Within r²SCAN, VNi9Zn2 [P4/mmm] is found to have a plasma energy of 3.05 eV, a vF,rms of 2.70 ×10⁵ m/s, a bulk resistivity × electron mean free path of 16.9 ×10⁻¹⁶ Ω m², a minimum plasma energy ħω_p of 2.41 eV, a highest plasma frequency ωp in any direction of 3.33 eV and a figure of merit ρλ along the optimal transport axis of 14.2 ×10⁻¹⁶ Ω m².